{"compound": "gas-phase dissociation TiEtCl3⁻ → TiCl3⁻ + C2H5", "method": "ωB97M-V//ωB97X-D3(BJ)", "remark": "not checked against measurements; unsure, as CCSD(T) disagrees", "dissociation energy at 0 K [eV]": 2.20}
{"compound": "second intermediate in the aqueous cleavage of the Si-O bond of Si(OH)3-OGa(OH)2(H2O) (a cluster model of a silicate of Ga) by acid hydrolysis with H3O⁺", "system": "3 further explicit waters, etchant at 1 mol/L, associative path; at this point: adduct", "method": "ωB97M-V/SMD//B3LYP-D4", "Si-O Wiberg bond order (bond to the leaving group)": 0.40, "intrinsic atomic orbital charge on the central Si [e]": 1.89, "intrinsic atomic orbital charge on the leaving O [e]": -0.81}
{"compound": "polar orthorhombic (Pca21) Hf0.5Zr0.5O2 with Y on 12.5% of the cation sites and Nb on 12.5% of the cation sites", "system": "stress-free, one Hf12Zr12Y4Nb4O64 SQS, monodomain, 1 = long axis, 3 = polarization direction with fluorite as the nonpolar reference", "method": "LDA", "remark": "not checked against measurements", "elastic constant C11 [GPa]": 381, "elastic constant C22 [GPa]": 385, "elastic constant C33 [GPa]": 360, "elastic constant C23 [GPa]": 130, "elastic constant C13 [GPa]": 121, "elastic constant C12 [GPa]": 156}
{"compound": "wurtzite AlN co-doped with Zn (4.17% of cation sites) and Ta (2.08% of cation sites)", "system": "zero external stress, random alloy modelled by one Al45Zn2TaN48 SQS", "method": "r2SCAN+rVV10", "density [g/cm³]": 3.620, "effective polar phonon frequency (perpendicular to c) [cm-1]": 661, "effective polar phonon frequency (along c) [cm-1]": 601}
{"compound": "monoclinic HfO2", "space_group": "P21/c", "system": "Sn on Hf's site next to a vacancy of O, on the O site with 3 Hf neighbours at a mean 2.08 Å, net spin 1 μB at charge +1 and 0 μB at charge 0", "method": "HISS", "remark": "one charge is never the lowest (negative U); the host also self-traps holes; such barriers missed their lab check, and real ones can be far lower", "classical capture barrier from the configuration-coordinate curves (hole capture at charge 0) [eV]": 0.82, "Marcus capture barrier (hole capture at charge 0) [eV]": 0.61}
{"compound": "WSi2", "space_group": "I4/mmm", "system": "free-standing 0.68 nm thick (110) film, 3 atomic layers, with 5.6 H atoms/nm² adsorbed in an ordered layer on the top face", "method": "RPBE on rescaled r2SCAN geometries", "density of states at the Fermi level (per atom of the conductor) [states/(eV atom)]": 0.736}
{"compound": "Ge(SiH3)(OH)2-SiH3 + H2O2 reaction in water (Ge–Si bond oxidation, cluster model of SiGe)", "system": "stepwise oxidation mechanism, 6 additional explicit waters, etchant concentration 1 mol/L", "method": "ωB97M-V/C-PCM//B3LYP-D4", "remark": "this method missed its lab check; the change with temperature is unreliable; ωB97M-V's barriers for Ge and SiGe are far above those from measured etch rates", "log10 of the Eyring rate per bond in s⁻¹ (80 °C, 1 mol/L of etchant)": -1.9}
{"compound": "α-cristobalite SiO2(101) surface with 4.9 single silanol groups per nm²", "system": "Hf atom (in C8H14HfNO; bonded to O, N and 5 C, and to O of the surface) of the adsorbed product of the step O-Hf(C5H5)(NMe2)2* + MeOH → O-Hf(C5H5)(NMe2)(OMe)* + HNMe2 (earlier: HfCp(NMe2)3 binds at O-H and loses NMe2 as HNMe2), 0.61 nm⁻² coverage", "method": "PBEsol ΔSCF on r2SCAN+rVV10 geometries", "remark": "not checked against measurements; the product may have lower forms; less sure for a transition metal in a compound", "core-level Hf 4f7/2 binding-energy shift (relative to Hf bonded to 3 N and 5 C in gaseous HfCp(NMe2)3) [eV]": 1.06}
{"compound": "reaction IrCp(CO)2(g) + 10 HCOOH(g) → Ir(s) + 17 CO(g) + 15/2 H2(g) + 5 H2O(g)", "method": "optB88-vdW//rev-vdW-DF2", "remark": "this method missed its lab check, putting depositions too far uphill", "electronic reaction energy [eV]": 15.56, "reaction free energy with each gas at 1 bar (200 °C) [eV]": 0.55, "reaction free energy with each gas at 1 bar (300 °C) [eV]": -2.07, "reaction free energy with each gas at 1 bar (400 °C) [eV]": -4.69}
{"compound": "B2 YMg", "space_group": "Pm-3m", "method": "r2SCAN + Boltzmann transport with electron-phonon scattering", "remark": "this method missed its lab check on Hall coefficients for a constant mean free path; may not be converged", "ordinary weak-field Hall coefficient at 295 K (negative if electron-like) [×10⁻¹⁰ m³/C]": -0.092, "phonon-limited Hall mobility at 295 K [cm²/(V s)]": 0.30}
{"compound": "oxygen diffusing along a symmetric Σ3 (112)[1-10] tilt boundary in FCC rhodium", "method": "GGA-PBEsol", "remark": "the same calculation in r2SCAN missed its lab check", "activation energy including any defect formation (along [1-10]) [eV]": 0.45, "activation energy including any defect formation (along [11-1]) [eV]": 1.58, "activation energy in the easiest direction minus the bulk's [eV]": -1.03, "activation energy in the easiest direction minus the bulk's, plus the segregation energy [eV]": -2.16}
{"compound": "isolated neutral Ge–Re diatomic system", "system": "lowest state found, V(r)/(Z_1Z_2e²/4πε_0r)", "method": "scalar-relativistic r2SCAN", "remark": "not checked against measurements; lacks spin-orbit coupling, which matters here", "screening function (1.6 Å apart)": 0.000432, "screening function (1.8 Å apart)": 4.38e-05, "screening function (2 Å apart)": -0.000141, "screening function (2.2 Å apart)": -0.000213}